Calculated properties

| Crystal | Symmetry | Case | Theory | Remark | Result |
|---|---|---|---|---|---|
| gallium nitride | P6<sub>3</sub>mc | Mn_Ga at the (0001) extrinsic stacking fault, charge state -1 | r2SCAN | - | m_Mn at the fault-plane nearest site 4.28 Bohr magnetons; m_Mn away from the fault (bulk-like site) 4.32 Bohr magnetons |
| molybdenum | Im-3m | substitutional-interstitial Mn-C pair (Mn on the Mo site), cell with 108 lattice sites, defect–defect distance 3.52 Å, 2 bridging host atoms, C 6-fold coordinated to Mo | r2SCAN | the functionals find different magnetic states; this functional magnetizes the host in some of these cells, perhaps spuriously | atomic magnetic moment of manganese 3.53 Bohr magnetons; atomic magnetic moment of carbon 0.01 Bohr magnetons |
| rhodium | Fm-3m | foreign Mn atom on the (111) crystal face, Mn substituting for a surface-layer Rh atom at the foot of the close-packed B-type step (triangular microfacet) on unreconstructed vicinal (332), terrace width 12.3 Å, one Mn per 8.0 Å of step | RPBE on rescaled PBEsol geometries | - | atomic magnetic moment of manganese 3.4 Bohr magnetons |
| indium phosphide | F-43m | Mn substituting for In at the (111) coherent twin boundary, rotational twin, charge state -1 | r2SCAN (VASP) | a relaxation didn't converge | m_Mn at the fault-plane nearest site 4.24 Bohr magnetons; m_Mn away from the fault (bulk-like site) 4.23 Bohr magnetons |
| Ta<sub>2</sub>AlC | P6<sub>3</sub>/mmc | Mn diffusing interstitially | r2SCAN | - | m_Mn at the TS 2.83 Bohr magnetons; transition-state relaxation volume 11.2 Å3; shortest Mn-Al interatomic distance at the saddle point 2.27 Å; shortest Mn-Ta interatomic distance at the saddle point 2.75 Å |
| copper | Fm-3m | pair of substitutional Mn and F atoms on the Cu sublattice, 108-site cell, d = 4.59 Å (sites 4.37 Å apart), no host neighbours in common | r2SCAN | - | atomic magnetic moment of manganese 3.92 Bohr magnetons; atomic magnetic moment of fluorine 0.00 Bohr magnetons |